## amorphous SiO2, one Kr atom, at one cell's bottleneck, in a ring of 8 Si and 8 O atoms, centred 2.05 Å from the nearest atom of the undisturbed glass, closest contact Kr to O 2.69 Å
transition-state theory on r2SCAN+rVV10 results
remark: not checked against measurements; a learned potential made the glass; uncertain by an order of magnitude or more
common logarithm of that cell's permeation coefficient in mol/(m s Pa) for a dilute gas at 200 °C: -31.9
common logarithm of that cell's permeation coefficient in mol/(m s Pa) for a dilute gas at 400 °C: -26.7
common logarithm of that cell's permeation coefficient in mol/(m s Pa) for a dilute gas at 900 °C: -21.4

## amorphous Si28B6P4O75 (BPSG, 3 B : 2 P : 14 Si), one Ar atom
transition-state theory on PBE0-D3(BJ) on r2SCAN+rVV10 geometries results
remark: not checked against measurements; the glass is a bond-switching model; uncertain by an order of magnitude or more; a real film may be far more permeable
log10 of the permeation coefficient in mol/(m·s·Pa) (low-pressure limit, 25 °C, median of 5 cells): -33.2
log10 of the permeation coefficient in mol/(m·s·Pa) (low-pressure limit, 200 °C, median of 5 cells): -26.1
log10 of the permeation coefficient in mol/(m·s·Pa) (low-pressure limit, 400 °C, median of 5 cells): -22.5
log10 of the permeation coefficient in mol/(m·s·Pa) (low-pressure limit, 900 °C, median of 5 cells): -18.8

## Si42C10O64 model of amorphous silicon oxycarbide containing 9 at.% carbon and no hydrogen, one CH4 molecule
transition-state theory on r2SCAN+rVV10 results
remark: not checked against measurements; the glass is a bond-switching model; uncertain by an order of magnitude or more; a real film may be far more permeable
log10 of the permeation coefficient in mol/(m·s·Pa) (low-pressure limit, 200 °C, median of 5 cells): -29.2
log10 of the permeation coefficient in mol/(m·s·Pa) (low-pressure limit, 400 °C, median of 5 cells): -25.1
log10 of the permeation coefficient in mol/(m·s·Pa) (low-pressure limit, 900 °C, median of 5 cells): -20.7

## organosilicate glass (SiCOH) with one methyl group to each Si (modelled as Si22C22O33H66), one HF molecule
transition-state theory on PBE0-D3(BJ) on r2SCAN+rVV10 geometries results
remark: not checked against measurements; the glass is a bond-switching model; may hold only below about 10^3 Pa; uncertain by an order of magnitude or more; a real film may be far more permeable; in some cells a lower path may be missing, or one of the path's saddles is unconfirmed, so the barrier may be too low, or the top is approximate, as no saddle converged
log10 of the permeation coefficient in mol/(m·s·Pa) (low-pressure limit, 25 °C, median of 5 cells): -13.9

## amorphous SiCN:H dielectric whose H atomic fraction is 39% (represented by Si36N22C28H54), one triplet O2 molecule, in the limiting constriction of one cell, whose centre lies 2.02 Å from the nearest atom of the undistorted network, shortest contact 2.09 Å for O···H
transition-state theory on r2SCAN+rVV10 results
remark: not checked against measurements; the glass is a bond-switching model; the search can miss sites where the gas takes an electron or reacts; uncertain by an order of magnitude or more; a real film may be far more permeable
common logarithm of that cell's permeation coefficient in mol/(m s Pa) for a dilute gas at 25 °C: -19.4
common logarithm of that cell's permeation coefficient in mol/(m s Pa) for a dilute gas at 200 °C: -17.7
common logarithm of that cell's permeation coefficient in mol/(m s Pa) for a dilute gas at 400 °C: -16.8

## methylated silica glass (SiCOH) with three Si atoms per methyl group (simulation cell Si30C10O55H30), one CH4 molecule
transition-state theory on r2SCAN on r2SCAN+rVV10 geometries results
remark: not checked against measurements; the glass is a bond-switching model; uncertain by an order of magnitude or more; a real film may be far more permeable; in some cells a lower path may be missing
log10 of the permeation coefficient in mol/(m·s·Pa) (low-pressure limit, 25 °C, median of 5 cells): -29.2
log10 of the permeation coefficient in mol/(m·s·Pa) (low-pressure limit, 200 °C, median of 5 cells): -23.8
log10 of the permeation coefficient in mol/(m·s·Pa) (low-pressure limit, 400 °C, median of 5 cells): -20.9

## a-SiOCN (11 at.% H, Si40O40N18C10H14 supercell), one Ar atom, at the limiting constriction of one cell, ringed by 9 Si, 6 N and 3 O atoms, centre 1.59 Å from the nearest atom of the unperturbed matrix, nearest contact Ar–H at 2.31 Å
transition-state theory on r2SCAN+rVV10 results
remark: not checked against measurements; the glass is a bond-switching model; uncertain by an order of magnitude or more; a real film may be far more permeable
common logarithm of that cell's permeation coefficient in mol/(m s Pa) for a dilute gas at 200 °C: -25.5
common logarithm of that cell's permeation coefficient in mol/(m s Pa) for a dilute gas at 400 °C: -22.1

## a-SiBCN (8 at.% H, Si28B24N54C8H10 supercell), one CH4 molecule
transition-state theory on rev-vdW-DF2 on r2SCAN+rVV10 geometries results
remark: not checked against measurements; the glass is a bond-switching model; may hold only below about 10^5 Pa; for the intact gas, which may also react with the glass; uncertain by an order of magnitude or more; a real film may be far more permeable
log10 of the permeation coefficient in mol/(m·s·Pa) (low-pressure limit, 25 °C, median of 5 cells): -53.0

## Si44N62H26 model of a-SiN:H with 20% hydrogen content, one NO molecule, bottleneck of the migration path in one cell (ring of 8 Si, 8 N), centred 1.18 Å from the nearest unperturbed host atom, with a shortest contact of 1.94 Å between N and N
transition-state theory on r2SCAN+rVV10 results
remark: not checked against measurements; the glass is a bond-switching model; the search can miss sites where the gas takes an electron or reacts; for the intact gas, which may also react with the glass; the gas is partly an ion, which semilocal DFT favours; uncertain by an order of magnitude or more; a real film may be far more permeable
common logarithm of that cell's permeation coefficient in mol/(m s Pa) for a dilute gas at 25 °C: -38.8
common logarithm of that cell's permeation coefficient in mol/(m s Pa) for a dilute gas at 200 °C: -30.5
common logarithm of that cell's permeation coefficient in mol/(m s Pa) for a dilute gas at 400 °C: -26.2

## porous OSG low-k dielectric (SiCOH) with Si:CH3 = 3:2 (represented by Si27C18O45H54), one HCl molecule, at the migration bottleneck of one glass model, centred 2.37 Å from the nearest atom before gas insertion, tightest contact 2.27 Å from guest H to host H
transition-state theory on r2SCAN+rVV10 results
remark: not checked against measurements; the glass is a bond-switching model; may hold only below about 10^5 Pa; a lower path may be missing; uncertain by an order of magnitude or more; a real film may be far more permeable
common logarithm of that cell's permeation coefficient in mol/(m s Pa) for a dilute gas at 25 °C: -9.9

## Si4O5N2 with an amorphous structure, one H2 molecule
transition-state theory on r2SCAN+rVV10 results
remark: not checked against measurements; a learned potential made the glass; uncertain by an order of magnitude or more; a real film may be far more permeable; in some cells the top is approximate, as no saddle converged
log10 of the permeation coefficient in mol/(m·s·Pa) (low-pressure limit, 25 °C, median of 5 cells): -24.5
log10 of the permeation coefficient in mol/(m·s·Pa) (low-pressure limit, 200 °C, median of 5 cells): -20.2
log10 of the permeation coefficient in mol/(m·s·Pa) (low-pressure limit, 400 °C, median of 5 cells): -18.0
log10 of the permeation coefficient in mol/(m·s·Pa) (low-pressure limit, 900 °C, median of 5 cells): -15.7